Simulation summary

Ba2YAg3Bi4 [P-4m2], neutral H interstitial, 30-atom cell by r2SCAN => density of states within about 0.4 eV of the Fermi level 0.303 states/eV per atom
rhombohedral GeSi8C [R3m, rhombohedral], lead at the silicon position (site 1 of 8), sublattice concentration 1/32 by TM => density of states within about 0.4 eV of the Fermi level 0.103 states/eV per atom
tetragonal YB4 [P4/mbm, tetragonal], tantalum at the yttrium position, sublattice concentration 1/8 by HSE06 => density of states within about 0.4 eV of the Fermi level 0.102 states/eV per atom
monoclinic La2GaAl2Si3 [Pm, monoclinic] by HSE12s => density of states within about 0.4 eV of the Fermi level 0.344 states/eV per atom
YAu2Ga2 [I4/mmm] by LDA => density of states within about 0.4 eV of the Fermi level 0.451 states/eV per atom
tetragonal ZrTi6N7 [I4/mmm, tetragonal], carbon at the nitrogen position (site 1 of 4), 7.14% C doping by LDA => density of states within about 0.4 eV of the Fermi level 0.411 states/eV per atom
orthorhombic Mn5Ga6 [Immm, orthorhombic] by PBEsol => density of states within about 0.4 eV of the Fermi level 0.671 states/eV per atom, spin polarisation near the Fermi level -36.02 %, shear modulus (Hill average) 47.77 GPa, Young's modulus (Hill average) 127.4 GPa, largest spin moment on one atom 2.457 μB, Poisson's ratio (Hill average) 0.334
Fe6GaSi [P4/mmm], Os substituting for Fe (site 2 of 3), 4.17% Os by HLE17 => density of states within about 0.4 eV of the Fermi level 0.758 states/eV per atom, spin polarisation near the Fermi level -58.34 %, net spin moment of the cell 55.75 μB, largest spin moment on one atom 2.615 μB